Computed values

At the HSE06+D3 level, monoclinic C2 Mg1 N2 Se2 (P21/c, #14) (at 3 GPa) shows a calculated E_g of 3.8 eV.